First-principles data

Sr4Al6O12Se (space group I-43m)
functional: r2SCAN
position of the strongest infrared absorption band: 863 1/cm
maximum IR mode intensity: 6649 km/mol
ΣI_IR: 12688 km/mol
max. polar LO freq.: 929 1/cm

orthorhombic Ag₂SiTe₂Se (space group Cmc2₁, #36)
functional: r²SCAN+rVV10 and r²SCAN
position of the strongest infrared absorption band: 277 1/cm
maximum IR mode intensity: 480 km/mol
ΣI_IR: 1336 km/mol
max. polar LO freq.: 392 1/cm

monoclinic Rb₄Fe₂O₅ (space group C2/c, #15)
functional: r²SCAN+U and HSE06
position of the strongest infrared absorption band: 657 1/cm
maximum IR mode intensity: 1076 km/mol
ΣI_IR: 4581 km/mol
max. polar LO freq.: 766 1/cm

tetragonal AlVSbO₆ (space group P4₂nm, #102)
functional: r²SCAN+U and HSE06
position of the strongest infrared absorption band: 258 1/cm
maximum IR mode intensity: 2197 km/mol
ΣI_IR: 11195 km/mol
max. polar LO freq.: 842 1/cm

orthorhombic Yb(OH)₂Cl (space group Pnma, #62)
functional: r²SCAN+rVV10 and HSE06
position of the strongest infrared absorption band: 3678 1/cm
maximum IR mode intensity: 761 km/mol
ΣI_IR: 3230 km/mol
max. polar LO freq.: 3706 1/cm

monoclinic (NH₄)₂SrFe(CN)₆ (space group P2₁/c, #14)
functional: r²SCAN+rVV10 and r²SCAN
position of the strongest infrared absorption band: 3242 1/cm
maximum IR mode intensity: 2467 km/mol
ΣI_IR: 17168 km/mol
max. polar LO freq.: 3377 1/cm

Sr2InRuO6 (space group P21/c)
functional: r²SCAN and HSE06
position of the strongest infrared absorption band: 561 1/cm
maximum IR mode intensity: 1988 km/mol
ΣI_IR: 11365 km/mol
max. polar LO freq.: 739 1/cm

rhombohedral PbMgF₆ (space group R3̄, #148)
functional: r2SCAN
position of the strongest infrared absorption band: 519 1/cm
maximum IR mode intensity: 673 km/mol
ΣI_IR: 1953 km/mol
max. polar LO freq.: 607 1/cm

tetragonal CdZnSe₂ (space group I4̄2d, #122)
functional: r²SCAN+rVV10 and r²SCAN
position of the strongest infrared absorption band: 198 1/cm
maximum IR mode intensity: 189 km/mol
ΣI_IR: 665 km/mol
max. polar LO freq.: 240 1/cm

monoclinic Rb₂KYF₆
functional: r2SCAN
position of the strongest infrared absorption band: 388 1/cm
maximum IR mode intensity: 372 km/mol
ΣI_IR: 1927 km/mol
max. polar LO freq.: 461 1/cm

orthorhombic magnesium metavanadate (space group Amm2, #38)
functional: r2SCAN
position of the strongest infrared absorption band: 318 1/cm
maximum IR mode intensity: 2597 km/mol
ΣI_IR: 8601 km/mol
max. polar LO freq.: 1106 1/cm

Y2ZnRhO6 (space group P21/c)
functional: PBEsol+U
position of the strongest infrared absorption band: 457 1/cm
maximum IR mode intensity: 1265 km/mol
ΣI_IR: 9226 km/mol
max. polar LO freq.: 636 1/cm

Rb2PdI2Br4 (space group I4/mmm)
functional: r²SCAN+rVV10 and r²SCAN
position of the strongest infrared absorption band: 62 1/cm
maximum IR mode intensity: 634 km/mol
ΣI_IR: 1080 km/mol
max. polar LO freq.: 263 1/cm

jarosite-type KFe₃(SeO₄)₂(OH)₆
functional: r²SCAN+U and HSE06
position of the strongest infrared absorption band: 3542 1/cm
maximum IR mode intensity: 4101 km/mol
ΣI_IR: 19541 km/mol
max. polar LO freq.: 3594 1/cm

LiAl₂(OH)₆Cl layered double hydroxide
functional: r²SCAN+rVV10 and r²SCAN
position of the strongest infrared absorption band: 3642 1/cm
maximum IR mode intensity: 3955 km/mol
ΣI_IR: 11505 km/mol
max. polar LO freq.: 3713 1/cm

orthorhombic Sr₂FeScO₅ (space group Cmc2₁, #36)
functional: r²SCAN+U and HSE06
position of the strongest infrared absorption band: 235 1/cm
maximum IR mode intensity: 1343 km/mol
ΣI_IR: 7188 km/mol
max. polar LO freq.: 694 1/cm